Calculations on a 2D sheet of WSSe (+0.75% equibiaxial in-plane strain) with GGA-PBE (remark: doubtful) yield an electron affinity of 4.20 eV.
Calculations on a sheet of HfZrSe2Te2 with BLYP yield an electron affinity of 4.50 eV.
Calculations on a 2D sheet of InS with HSEsol yield an electron affinity of 4.15 eV.
With HSE, we obtain for a sheet of SnS2 an electron affinity of 4.91 eV.
Calculations on a 2D sheet of ordered Mo0.5W0.5S2 with RPBE yield an electron affinity of 4.08 eV.
With GGA-PBE, we obtain for a 2D sheet of PbSnBr4 an electron affinity of 4.32 eV.
Calculations on a 2D sheet of CrOBr (-3% equibiaxial in-plane strain) with PBE+U yield an electron affinity of 4.87 eV.
Calculations on a 2D sheet of ordered Hf0.5Zr0.5NCl with GGA-PBEsol (remark: doubtful) yield an electron affinity of 4.59 eV.
With r²SCAN, we obtain for a 2D sheet of SnTe an electron affinity of 3.26 eV.
Calculations on a 2D sheet of ZrPtS2Se2 (+3% in-plane uniaxial strain perpendicular to the shortest lattice vector) with HSE06@PBE (remark: doubtful) yield an electron affinity of 4.65 eV.
With GGA-PBEsol, we obtain for a sheet of CdGeI4 an electron affinity of 3.89 eV.
With GGA-PBE, we obtain for a 2D sheet of ordered ZnSe0.75Te0.25 (remark: doubtful) an electron affinity of 3.86 eV.
Calculations on a sheet of WMo2S6 (+2.4% biaxial strain in its plane) with SCAN yield an electron affinity of 4.55 eV.
Calculations on a 2D sheet of Sb3In2GaSe6Te3 with GGA-PBE (remark: doubtful) yield an electron affinity of 3.99 eV.
Calculations on a 2D sheet of BiInS3 (in the unit cell of BiInSe3) with HSE06+D4 (remark: doubtful) yield an electron affinity of 5.01 eV.
With r²SCAN, we obtain for a 2D sheet of AgBiCl4 an electron affinity of 4.42 eV.